Simulation summary

RPBE on r2SCAN geometries predicts that Ta-site Zn in amorphous Ta$_{50}$C$_{25}$N$_{25}$ (unweighted average over sites) (remark: not checked against measurements; a learned potential made the glass; only 2 sites gave a value; sites were chosen for an easy hop of the host's atom) has a barrier to hop into a neighbouring Ta vacancy of 0.08 eV.